Simulation summary

compound	symmetry	system	method	remark	result	measured
tetragonal Li$_{2}$Fe$_{2}$CS	P4mm	neutral oxygen interstitial defect (O$_{i}$), 24-atom cell, chemical potentials of the pure elements	r2SCAN+rVV10	doubtful: it includes the strain energy of another functional's geometry	E$_{form}$ -0.4 eV	-
tetragonal W$_{2}$Mo	I4/mmm	(001) facet, 18.9 Å thick layer	PBE	-	calculated band-gap energy 0.0 eV	-
orthorhombic CoCuInSb	Pmn2$_{1}$	mercury substitutional on indium (Hg$_{In}$), 1 of 8 replaced	r2SCAN	doubtful: it includes the strain energy of another functional's geometry	substitution energy E$_{sub}$ 0.7 eV	-
sillimanite (Al$_{2}$SiO$_{5}$)	Pnma	phosphorus substitutional on oxygen (P$_{O}$) (next to 1 Si), 1 of 20 replaced	LDA	doubtful: it includes the strain energy of another functional's geometry	substitution energy E$_{sub}$ 9.1 eV	-
tetragonal SnGeO$_{4}$	I$\bar{4}$m2	indium substitutional on tin (In$_{Sn}$), 1 of 5 replaced	PBEsol	-	calculated max. energy gap near E$_{F}$ 1.226 eV; calculated HOMO-LUMO gap 0.000 eV	-
monoclinic PdNiSi$_{2}$	P2$_{1}$/m	(001) facet, 5.8 Å thick layer	PBE	-	D(E) averaged from about 0.2 eV below to about 0.2 eV above E$_{F}$ 0.539 states/eV per atom	-
NaCl-type gallium nitride	-	-	LDA	doubtful	average electronic part of the relative permittivity 8.370; static refractive index n(0) averaged over directions 2.893	GaN (P63mc): electronic permittivity = 5.5; GaN (hexagonal, P63mc): refractive index = 2.33 (at 1240 nm, at 1 eV)
trigonal MoReS$_{3}$Se	P3m1	-	PBE+D3(BJ)	doubtful: the cell's symmetry or starting geometry may have kept it from a lower structure	D(E) averaged from about 0.4 eV below to about 0.4 eV above E$_{F}$ 0.373 states/eV per atom	-